Simulation summary

| compound | symmetry | case | method | remark | result |
|---|---|---|---|---|---|
| ZrO$_{2}$ in the tetragonal P42/nmc phase with 6.25% germanium substitution on the cation sublattice | - | cell and ions relaxed to zero stress, single Zr$_{30}$Ge$_{2}$O$_{64}$ SQS cell | r2SCAN+rVV10 | not checked against measurements | shortest edge of the pseudocubic cell 5.068 Å; middle edge of the pseudocubic cell 5.076 Å; longest edge of the pseudocubic cell 5.201 Å |
| bare Mo(110) slab | - | reaction Mo(MeCp)(CO)2(NO) → O* + C8H7MoNO2* (Mo(MeCp)(CO)2(NO) = dicarbonyl(methylcyclopentadienyl)(nitrosyl)molybdenum), 1.12 nm² supercell | optB88-vdW//r2SCAN+rVV10 | r2SCAN+rVV10 missed its lab check on barriers; the adsorbed molecule has a nearly broken bond | activation barrier (from the adsorbed state) -0.01 eV |
| alpha-Al2O3 | R-3c | C on Al's site next to Zr on Al's site, charge +2, C3 symmetry, local vibrational mode: the highest of 2, 2-fold degenerate | r2SCAN | its lab check passed, but had no case like this | isotope shift of the harmonic wavenumber (¹³C in place of ¹²C at the defect's C) -41.0 cm-1 |
| amorphous InGaZnO$_{4}$ with a low mass density of 5.53 g cm⁻³ | - | O atom (bonded to 1 In, 1 Ga and 1 Zn; 3.46 Å from the defect) at an O vacancy (charge +2; the missing O was bonded to 1 In, 2 Ga and 1 Zn; nearest metals Ga at 2.1 Å, Ga at 2.2 Å, In at 2.5 Å, Zn at 2.8 Å and Ga at 3.7 Å) | LAK on r2SCAN geometries | such values missed their lab check; a learned potential made the glass | quadrupole coupling C_Q of ¹⁷O 4.47 MHz |
| bare Cu(111) | - | ordered monolayer of the sulfonic acid C4H10O3S (R-SO3H → RSO3* + ½ H2, R = butyl), 4.55 molecules per nm², 1 per cell | rev-vdW-DF2 | this kind of calculation missed its lab check; such tilts were far too large | tilt of the tails from the surface normal 35 degrees |
| Ru(0001) (clean) | - | band of the antisymmetric C-H stretch of CH3 bonded to C (2 modes per cell) at the reacting site after the step EtSH → SEt* + H* (EtSH dissociates at a bond to H), cell area 1.0 nm² | r2SCAN+rVV10 | the product may have lower forms | mean length of the stretching bonds 1.093 Å; Cartesian force constant between the bond's two atoms (along the bond) 29.9 eV/Å²; share of the named motion in the band 80 % |
| AlScAu$_{2}$ | Fm-3m | DFT-r2SCAN optimised crystal structure | r2SCAN + Boltzmann transport with a constant mean free path | this method missed its lab check | apparent carrier density from the size of the mean Hall coefficient at 295 K 4.96 ×10²² cm⁻³; Hall mobility at 295 K per nm of mean free path 1.21 cm²/(V s) |
| β-trisilicon tetranitride | - | Ge$_\text{N}$, N site type: 3 × Si at mean 1.73 Å, spin polarization 1 μB at q = +2 and 0 μB at q = +1 | HSE06 | one charge is never the lowest (negative U) | mass-weighted displacement ΔQ between the charge states (+2/+1) 1.27 amu^½ Å; largest displacement of an atom between the charge states (+2/+1) 0.11 Å |